Simulation summary

compound	case	method	remark	result
the gas-phase ligand exchange MoOCl3 + Si2H6 → MoH(O)Cl2 + SiH3SiH2Cl	-	transition-state theory with Eckart tunneling on CCSD(T)//ωB97X-D3(BJ)	not checked against measurements; its basis overbinds saddles with such heavy atoms, so the barrier is probably too low	common logarithm of the high-pressure limiting rate coefficient in cm³ molecule⁻¹ s⁻¹ at 100 °C -22.9; common logarithm of the high-pressure limiting rate coefficient in cm³ molecule⁻¹ s⁻¹ at 200 °C -21.2; common logarithm of the high-pressure limiting rate coefficient in cm³ molecule⁻¹ s⁻¹ at 300 °C -20.1; common logarithm of the high-pressure limiting rate coefficient in cm³ molecule⁻¹ s⁻¹ at 400 °C -19.3
the gas-phase ligand exchange Rh(CH2CHCH2)3 + Al(CH3)3 → Rh(CH2CHCH2)2(CH3) + Al(CH2CHCH2)(CH3)2	-	transition-state theory with Eckart tunneling on ωB97M-V//ωB97X-D3(BJ)	not checked against measurements; part of the path wasn't followed, so the barrier may be higher; a lower saddle may exist	common logarithm of the high-pressure limiting rate coefficient in cm³ molecule⁻¹ s⁻¹ at 100 °C -24.9; common logarithm of the high-pressure limiting rate coefficient in cm³ molecule⁻¹ s⁻¹ at 200 °C -23.1; common logarithm of the high-pressure limiting rate coefficient in cm³ molecule⁻¹ s⁻¹ at 300 °C -21.9; common logarithm of the high-pressure limiting rate coefficient in cm³ molecule⁻¹ s⁻¹ at 400 °C -21.0
ZnCl2 + SiH2Cl2 → Zn(SiHCl2)Cl + HCl (silylation, gas phase)	-	transition-state theory with Eckart tunneling on r²SCAN-D4//ωB97X-D3(BJ)	not checked against measurements	common logarithm of the high-pressure limiting rate coefficient in cm³ molecule⁻¹ s⁻¹ at 100 °C -32.7; common logarithm of the high-pressure limiting rate coefficient in cm³ molecule⁻¹ s⁻¹ at 200 °C -28.6; common logarithm of the high-pressure limiting rate coefficient in cm³ molecule⁻¹ s⁻¹ at 300 °C -25.9; common logarithm of the high-pressure limiting rate coefficient in cm³ molecule⁻¹ s⁻¹ at 400 °C -23.9
gas-phase ligand exchange Cu(iPr-amd) + AlCl3 → CuCl + Al(iPr-amd)Cl2	iPr-amd: N,N'-diisopropylacetamidinate	transition-state theory with Eckart tunneling on r²SCAN-D4//ωB97X-D3(BJ)	not checked against measurements; in ωB97M-V at 300 °C it's limited by collisions, so only an upper bound; overstated, as the saddle lies below the reactants; the pair may be trapped as a complex	common logarithm of the high-pressure limiting rate coefficient in cm³ molecule⁻¹ s⁻¹ at 100 °C -9.6; common logarithm of the high-pressure limiting rate coefficient in cm³ molecule⁻¹ s⁻¹ at 200 °C -9.6; common logarithm of the high-pressure limiting rate coefficient in cm³ molecule⁻¹ s⁻¹ at 300 °C -9.5; common logarithm of the high-pressure limiting rate coefficient in cm³ molecule⁻¹ s⁻¹ at 400 °C -9.5
vapor-phase oxidative addition (OA) step Ru(CO)3 + NH3 → RuH(NH2)(CO)3	-	transition-state theory with Eckart tunneling on ωB97M-V//ωB97X-D3(BJ)	this method missed its lab check on rates; overstated, as the saddle lies below the reactants; may be far slower at low pressure	common logarithm of the high-pressure limiting rate coefficient in cm³ molecule⁻¹ s⁻¹ at 100 °C -10.8; common logarithm of the high-pressure limiting rate coefficient in cm³ molecule⁻¹ s⁻¹ at 200 °C -11.4; common logarithm of the high-pressure limiting rate coefficient in cm³ molecule⁻¹ s⁻¹ at 300 °C -11.8; common logarithm of the high-pressure limiting rate coefficient in cm³ molecule⁻¹ s⁻¹ at 400 °C -12.1
vapor-phase oxidative addition (OA) step Ru(CO)4 + CH4 → RuH(CH3)(CO)4	-	transition-state theory with Eckart tunneling on PBE0-D3(BJ)//ωB97X-D3(BJ)	the same calculation in ωB97M-V missed its lab check on rates; may be far slower at low pressure	common logarithm of the high-pressure limiting rate coefficient in cm³ molecule⁻¹ s⁻¹ at 100 °C -21.2; common logarithm of the high-pressure limiting rate coefficient in cm³ molecule⁻¹ s⁻¹ at 200 °C -19.5; common logarithm of the high-pressure limiting rate coefficient in cm³ molecule⁻¹ s⁻¹ at 300 °C -18.3; common logarithm of the high-pressure limiting rate coefficient in cm³ molecule⁻¹ s⁻¹ at 400 °C -17.5
gas-phase reaction Si(CH3)2(N(CH3)2)2 + cyclo[CH2SiH2CH2SiH2] → Si(CH3)2(N(CH3)2)(CH2SiH2CH2SiH2N(CH3)2)	second reactant: a molecular model of a carbosilane ring of two Si; surface modeled: a low-k organosilicate	transition-state theory with Eckart tunneling on r²SCAN-D4//ωB97X-D3(BJ)	not checked against measurements	common logarithm of the high-pressure limiting rate coefficient in cm³ molecule⁻¹ s⁻¹ at 100 °C -39.4; common logarithm of the high-pressure limiting rate coefficient in cm³ molecule⁻¹ s⁻¹ at 200 °C -34.7; common logarithm of the high-pressure limiting rate coefficient in cm³ molecule⁻¹ s⁻¹ at 300 °C -31.6; common logarithm of the high-pressure limiting rate coefficient in cm³ molecule⁻¹ s⁻¹ at 400 °C -29.4
gas-phase reaction Si(CH3)3(N(CH3)2) + SiCl(OSiH3)3 → SiCl(CH3)3 + Si(OSiH3)3(N(CH3)2)	second reactant: a molecular model of a chloride; surface modeled: silica	transition-state theory with Eckart tunneling on r²SCAN-D4//ωB97X-D3(BJ)	not checked against measurements; part of the path wasn't followed, so the barrier may be higher	common logarithm of the high-pressure limiting rate coefficient in cm³ molecule⁻¹ s⁻¹ at 100 °C -33.9; common logarithm of the high-pressure limiting rate coefficient in cm³ molecule⁻¹ s⁻¹ at 200 °C -30.7; common logarithm of the high-pressure limiting rate coefficient in cm³ molecule⁻¹ s⁻¹ at 300 °C -28.6; common logarithm of the high-pressure limiting rate coefficient in cm³ molecule⁻¹ s⁻¹ at 400 °C -27.1
the gas-phase addition OsO4 + H2 → OsO2(OH)2	-	transition-state theory with Eckart tunneling on PW6B95-D3(BJ)//ωB97X-D3(BJ)	not checked against measurements; may be far slower at low pressure	common logarithm of the high-pressure limiting rate coefficient in cm³ molecule⁻¹ s⁻¹ at 100 °C -25.7; common logarithm of the high-pressure limiting rate coefficient in cm³ molecule⁻¹ s⁻¹ at 200 °C -22.8; common logarithm of the high-pressure limiting rate coefficient in cm³ molecule⁻¹ s⁻¹ at 300 °C -20.9; common logarithm of the high-pressure limiting rate coefficient in cm³ molecule⁻¹ s⁻¹ at 400 °C -19.5
protolytic elimination of CH4 from Si(CH3)4 + HCl to form SiCl(CH3)3 in the gas phase	-	transition-state theory with Eckart tunneling on PW6B95-D3(BJ)//ωB97X-D3(BJ)	the same calculation in ωB97M-V missed its lab check on rates	common logarithm of the high-pressure limiting rate coefficient in cm³ molecule⁻¹ s⁻¹ at 100 °C -33.3; common logarithm of the high-pressure limiting rate coefficient in cm³ molecule⁻¹ s⁻¹ at 200 °C -28.9; common logarithm of the high-pressure limiting rate coefficient in cm³ molecule⁻¹ s⁻¹ at 300 °C -26.1; common logarithm of the high-pressure limiting rate coefficient in cm³ molecule⁻¹ s⁻¹ at 400 °C -24.0
gas-phase oxidative addition RhCp + Si2H6 → Rh(SiH3)2Cp	-	transition-state theory with Eckart tunneling on ωB97M-V//ωB97X-D3(BJ)	this method missed its lab check on rates; in ωB97M-V at 300 °C it's limited by collisions, so only an upper bound; needs a change of spin, so may be far slower; overstated, as the saddle lies below the reactants; may be far slower at low pressure; a path in another spin may be far faster	log10(k∞/cm³ molecule⁻¹ s⁻¹) at 100 °C on the triplet surface -9.5; log10(k∞/cm³ molecule⁻¹ s⁻¹) at 200 °C on the triplet surface -9.4; log10(k∞/cm³ molecule⁻¹ s⁻¹) at 300 °C on the triplet surface -9.4; log10(k∞/cm³ molecule⁻¹ s⁻¹) at 400 °C on the triplet surface -9.4
gas-phase addition pathway from MoOF4 + N2H4 to Mo(NH2NH)(OH)F4	-	transition-state theory with Eckart tunneling on CCSD(T)//ωB97X-D3(BJ)	not checked against measurements; may be far slower at low pressure; its basis overbinds saddles with such heavy atoms, so the barrier is probably too low	common logarithm of the high-pressure limiting rate coefficient in cm³ molecule⁻¹ s⁻¹ at 100 °C -23.3; common logarithm of the high-pressure limiting rate coefficient in cm³ molecule⁻¹ s⁻¹ at 200 °C -21.7; common logarithm of the high-pressure limiting rate coefficient in cm³ molecule⁻¹ s⁻¹ at 300 °C -20.6; common logarithm of the high-pressure limiting rate coefficient in cm³ molecule⁻¹ s⁻¹ at 400 °C -19.7
vapor-phase oxidative addition (OA) step RhCl(CO)2 + SiH2Cl2 → Rh(SiH2Cl)Cl2(CO)2	-	transition-state theory with Eckart tunneling on PW6B95-D3(BJ)//ωB97X-D3(BJ)	the same calculation in ωB97M-V missed its lab check on rates; overstated, as the saddle lies below the reactants; may be far slower at low pressure	common logarithm of the high-pressure limiting rate coefficient in cm³ molecule⁻¹ s⁻¹ at 100 °C -11.2; common logarithm of the high-pressure limiting rate coefficient in cm³ molecule⁻¹ s⁻¹ at 200 °C -12.1; common logarithm of the high-pressure limiting rate coefficient in cm³ molecule⁻¹ s⁻¹ at 300 °C -12.7; common logarithm of the high-pressure limiting rate coefficient in cm³ molecule⁻¹ s⁻¹ at 400 °C -13.1
the gas-phase ligand exchange Al(CH3CH(CH3)O)(CH3)2 + Si2H6 → AlH(CH3CH(CH3)O)(CH3) + CH3SiH2SiH3	-	transition-state theory with Eckart tunneling on PBE0-D3(BJ)//ωB97X-D3(BJ)	not checked against measurements	common logarithm of the high-pressure limiting rate coefficient in cm³ molecule⁻¹ s⁻¹ at 100 °C -28.7; common logarithm of the high-pressure limiting rate coefficient in cm³ molecule⁻¹ s⁻¹ at 200 °C -26.1; common logarithm of the high-pressure limiting rate coefficient in cm³ molecule⁻¹ s⁻¹ at 300 °C -24.3; common logarithm of the high-pressure limiting rate coefficient in cm³ molecule⁻¹ s⁻¹ at 400 °C -23.1
gas-phase reaction HfCl4 + SiH(OSiH3)3 → HfHCl3 + SiCl(OSiH3)3	second reactant: a molecular model of a hydride; surface modeled: silica	transition-state theory with Eckart tunneling on PBE0-D3(BJ)//ωB97X-D3(BJ)	not checked against measurements; another of the model's groups binds in the highest saddle, which may lie too low	common logarithm of the high-pressure limiting rate coefficient in cm³ molecule⁻¹ s⁻¹ at 100 °C -24.3; common logarithm of the high-pressure limiting rate coefficient in cm³ molecule⁻¹ s⁻¹ at 200 °C -22.5; common logarithm of the high-pressure limiting rate coefficient in cm³ molecule⁻¹ s⁻¹ at 300 °C -21.3; common logarithm of the high-pressure limiting rate coefficient in cm³ molecule⁻¹ s⁻¹ at 400 °C -20.5
protolytic elimination of HCl from InCl3 + HCOOH to form In(HCOO)Cl2 in the gas phase	-	transition-state theory with Eckart tunneling on PBE0-D3(BJ)//ωB97X-D3(BJ)	the same calculation in ωB97M-V missed its lab check on rates; overstated, as the saddle lies below the reactants	common logarithm of the high-pressure limiting rate coefficient in cm³ molecule⁻¹ s⁻¹ at 100 °C -14.0; common logarithm of the high-pressure limiting rate coefficient in cm³ molecule⁻¹ s⁻¹ at 200 °C -14.0; common logarithm of the high-pressure limiting rate coefficient in cm³ molecule⁻¹ s⁻¹ at 300 °C -13.9; common logarithm of the high-pressure limiting rate coefficient in cm³ molecule⁻¹ s⁻¹ at 400 °C -13.9
oxidative addition Ir(acac)(cod)(g) + H2(g) → IrH2(acac)(cod)(g)	acac: acetylacetonate, cod: 1,5-cyclooctadiene	transition-state theory with Eckart tunneling on PW6B95-D3(BJ)//ωB97X-D3(BJ)	the same calculation in ωB97M-V missed its lab check on rates; may be far slower at low pressure	common logarithm of the high-pressure limiting rate coefficient in cm³ molecule⁻¹ s⁻¹ at 100 °C -21.5; common logarithm of the high-pressure limiting rate coefficient in cm³ molecule⁻¹ s⁻¹ at 200 °C -19.5; common logarithm of the high-pressure limiting rate coefficient in cm³ molecule⁻¹ s⁻¹ at 300 °C -18.2; common logarithm of the high-pressure limiting rate coefficient in cm³ molecule⁻¹ s⁻¹ at 400 °C -17.3
gas-phase reaction Al(CH3CH(CH3)O)(CH3)2 + B(OH)(OSiH3)2 → Al(OB(OSiH3)2)(CH3CH(CH3)O)(CH3) + CH4	second reactant: a molecular model of boron's hydroxyl; surface modeled: silica	transition-state theory with Eckart tunneling on PW6B95-D3(BJ)//ωB97X-D3(BJ)	not checked against measurements; overstated, as the saddle lies below the reactants	common logarithm of the high-pressure limiting rate coefficient in cm³ molecule⁻¹ s⁻¹ at 100 °C -15.5; common logarithm of the high-pressure limiting rate coefficient in cm³ molecule⁻¹ s⁻¹ at 200 °C -15.9; common logarithm of the high-pressure limiting rate coefficient in cm³ molecule⁻¹ s⁻¹ at 300 °C -16.1; common logarithm of the high-pressure limiting rate coefficient in cm³ molecule⁻¹ s⁻¹ at 400 °C -16.2
vapor-phase oxidative addition (OA) step Pt(PF3)3 + Si2H6 → Pt(SiH3)2(PF3)3	-	transition-state theory with Eckart tunneling on PW6B95-D3(BJ)//ωB97X-D3(BJ)	the same calculation in ωB97M-V missed its lab check on rates; may be far slower at low pressure	common logarithm of the high-pressure limiting rate coefficient in cm³ molecule⁻¹ s⁻¹ at 100 °C -16.3; common logarithm of the high-pressure limiting rate coefficient in cm³ molecule⁻¹ s⁻¹ at 200 °C -16.0; common logarithm of the high-pressure limiting rate coefficient in cm³ molecule⁻¹ s⁻¹ at 300 °C -15.7; common logarithm of the high-pressure limiting rate coefficient in cm³ molecule⁻¹ s⁻¹ at 400 °C -15.5
gas-phase reaction Mo(MeCp)(CO)(NO) + HOSiH2OSiH2OH → MoH(OSiH2OSiH2OH)(MeCp)(CO)(NO)	second reactant: a molecular model of a pair of neighbouring silanols; surface modeled: silica	transition-state theory with Eckart tunneling on PBE0-D3(BJ)//ωB97X-D3(BJ)	not checked against measurements; a proton relay through the neighboring OH wasn't searched, and can be far lower; overstated, as the saddle lies below the reactants	common logarithm of the high-pressure limiting rate coefficient in cm³ molecule⁻¹ s⁻¹ at 100 °C -10.4; common logarithm of the high-pressure limiting rate coefficient in cm³ molecule⁻¹ s⁻¹ at 200 °C -11.8; common logarithm of the high-pressure limiting rate coefficient in cm³ molecule⁻¹ s⁻¹ at 300 °C -12.7; common logarithm of the high-pressure limiting rate coefficient in cm³ molecule⁻¹ s⁻¹ at 400 °C -13.3
gas-phase oxidative addition Ru(chd)(CO)2 + HCl → RuH(chd)Cl(CO)2	chd: 1,3-cyclohexadiene	transition-state theory with Eckart tunneling on PBE0-D3(BJ)//ωB97X-D3(BJ)	the same calculation in ωB97M-V missed its lab check on rates; part of the path wasn't followed, so the barrier may be higher; a lower saddle may exist; overstated, as the saddle lies below the reactants; may be far slower at low pressure	common logarithm of the high-pressure limiting rate coefficient in cm³ molecule⁻¹ s⁻¹ at 100 °C -10.7; common logarithm of the high-pressure limiting rate coefficient in cm³ molecule⁻¹ s⁻¹ at 200 °C -11.2; common logarithm of the high-pressure limiting rate coefficient in cm³ molecule⁻¹ s⁻¹ at 300 °C -11.6; common logarithm of the high-pressure limiting rate coefficient in cm³ molecule⁻¹ s⁻¹ at 400 °C -11.9
the gas-phase ligand exchange GeCl4 + Si2H6 → GeHCl3 + SiH3SiH2Cl	-	transition-state theory with Eckart tunneling on PW6B95-D3(BJ)//ωB97X-D3(BJ)	not checked against measurements	common logarithm of the high-pressure limiting rate coefficient in cm³ molecule⁻¹ s⁻¹ at 100 °C -36.1; common logarithm of the high-pressure limiting rate coefficient in cm³ molecule⁻¹ s⁻¹ at 200 °C -31.3; common logarithm of the high-pressure limiting rate coefficient in cm³ molecule⁻¹ s⁻¹ at 300 °C -28.2; common logarithm of the high-pressure limiting rate coefficient in cm³ molecule⁻¹ s⁻¹ at 400 °C -26.0
gas-phase reaction Si(CH3)2(N(CH3)2)2 + Si(OH)2(OSiH3)2 → Si(CH3)2(N(CH3)2)(OSi(OH)(OSiH3)2) + HN(CH3)2	second reactant: a molecular model of a geminal silanol; surface modeled: silica	transition-state theory with Eckart tunneling on ωB97M-V//ωB97X-D3(BJ)	not checked against measurements; part of the path wasn't followed, so the barrier may be higher	common logarithm of the high-pressure limiting rate coefficient in cm³ molecule⁻¹ s⁻¹ at 100 °C -21.3; common logarithm of the high-pressure limiting rate coefficient in cm³ molecule⁻¹ s⁻¹ at 200 °C -20.6; common logarithm of the high-pressure limiting rate coefficient in cm³ molecule⁻¹ s⁻¹ at 300 °C -20.2; common logarithm of the high-pressure limiting rate coefficient in cm³ molecule⁻¹ s⁻¹ at 400 °C -19.8
the gas-phase oxidative addition RhCp(CO) + H2O → RhHCp(OH)(CO)	-	transition-state theory with Eckart tunneling on ωB97M-V//ωB97X-D3(BJ)	this method missed its lab check on rates; may be far slower at low pressure	common logarithm of the high-pressure limiting rate coefficient in cm³ molecule⁻¹ s⁻¹ at 100 °C -16.9; common logarithm of the high-pressure limiting rate coefficient in cm³ molecule⁻¹ s⁻¹ at 200 °C -16.3; common logarithm of the high-pressure limiting rate coefficient in cm³ molecule⁻¹ s⁻¹ at 300 °C -15.8; common logarithm of the high-pressure limiting rate coefficient in cm³ molecule⁻¹ s⁻¹ at 400 °C -15.4